Simulation summary

Within LAK on r2SCAN geometries, an In atom (with a share of the trapped electrons; neighbours O at 2.15, 2.17, 2.19 and 2.58 Å; nearest metal Ga at 2.65 Å; 1.97 Å from the defect) at an O vacancy holding one H (charge -1; as H on metal; the missing O was bonded to 2 In and 1 Ga; nearest metals Ga at 1.9 Å, In at 2.0 Å, In at 2.2 Å, Zn at 3.3 Å and Zn at 3.4 Å) in amorphous InGaZnO4 of low density (4.75 g/cm³) (remark: such values missed their lab check, which had only other elements; a learned potential made the glass; the structure isn't a minimum in HSE06; metals trap two of the electrons, and in HSE06 such forms are almost never as stable as charge +1; the sign means little, as η is near 1) is found to have a ¹¹⁵In nuclear quadrupole coupling constant (C_Q) of -253 MHz and an electric-field-gradient (EFG) asymmetry η of 0.90.